Computed values

Calculations on SrNiPdSi₂ in No. 119 with DFT (r2SCAN) yield a formation energy of -0.63 eV/atom.

With DFT (r2SCAN), we obtain for Pt2ZnAl in P4/mmm a formation energy of -0.86 eV/atom.

Calculations on SrCaCuGe₂Si in No. 69 with DFT (r2SCAN) yield a formation energy of -0.59 eV/atom.

Calculations on Sr2YGaCr2O7 in Ima2 with r2SCAN+U yield a formation energy of -2.76 eV/atom.

With r2SCAN+rVV10, we obtain for PtI2Cl2 in Cmmm a formation energy of -0.45 eV/atom.

With r2SCAN+rVV10, we obtain for C₁₇H₁₂FNO₃ in No. 4 a formation energy of -0.22 eV/atom.

Calculations on GdHoH₂I₄ in No. 187 with r2SCAN+rVV10 yield a formation energy of -1.39 eV/atom.

With DFT (r2SCAN), we obtain for Ca₂Cu₂Zn₃ in No. 12 a formation energy of -0.23 eV/atom.

Calculations on NiCuZn in I4mm with DFT (r2SCAN) yield a formation energy of -0.10 eV/atom.

Calculations on TlMoBr₆ in No. 2 with r2SCAN+U+rVV10 yield a formation energy of -0.68 eV/atom.

Calculations on C₂₂H₂₈I₂N₄O₂PtS₂ in No. 2 with r2SCAN+rVV10 yield a formation energy of -0.17 eV/atom.

Calculations on Tl3PuSb2Se6 in C2/m with r2SCAN+rVV10 yield a formation energy of -0.72 eV/atom.